DFT results

DFT-LDA predicts that ordered Hf<sub>0.5</sub>Ti<sub>0.5</sub>Zn (P4mm) (keeping the HfTiAg<sub>2</sub> lattice) has a DOS within ~0.2 eV of E<sub>F</sub> of 0.834 states/eV per atom and an average v<sub>F</sub> of 3.154 10⁵ m/s.
HSE predicts that niobium oxide (NbO) (Pm-3m) (+1% strain along [111], no Poisson relaxation) has a DOS within ~0.2 eV of E<sub>F</sub> of 0.232 states/eV per atom, a strain-induced change in total energy of 1.647 meV atom⁻¹ and a stress along the uniaxial loading direction (positive for tension) of 4.403 GPa.